The (1 1 0) surface of Mg3HgSe4 in Pmn21 (MgSe-terminated, with MgSe and MgSe beneath, from the bulk band edges) was studied in HSE06 hybrid DFT, where its electron affinity χ equals 3.91 eV.
Within r²SCAN with HSE06 band edges, N on O's site in Pr2(HPO3)3·H2O in P21/c (site 4e at 0.34 0.12 0.8) is found to have a ZPL energy for electron capture by the 0 charge state of 4.10 eV, a relaxation energy for electron capture in charge state 0 of 1.44 eV, a luminescence band maximum for radiative capture of an electron by the defect with charge 0 of 2.66 eV and an emission FWHM at 300 K for electron capture in charge state 0 of 0.82 eV.